DFT results

Rb2NiAuBr6 (I4/mmm) was studied in r²SCAN+U+rVV10, where its energy above hull equals 74 meV/atom, its density equals 5.10 g/cm³ and its formation energy with spin-orbit coupling equals -1.009 eV/atom.